First-principles data

We ran DFT (r2SCAN) on W4RuRhAg2 (space group Pmma, orthorhombic) (m/n superlattice, m = 2, n = 2) and found that its E_form is 0.45 eV atom⁻¹.